| compound | system | method | remark | nuclear quadrupole coupling constant C_Q of ¹⁷O [MHz] |
|---|---|---|---|---|
| amorphous InGaZnO4 with a low mass density of 5.24 g cm⁻³ | O atom (bonded to 2 In and 1 Ga at 1.83 to 2.13 Å) (the lower in coupling of 2 such), quenched, defect-free, sample ID 1 | HSE06 on r2SCAN geometries | such values missed their lab check; a learned potential made the glass | 4.48 |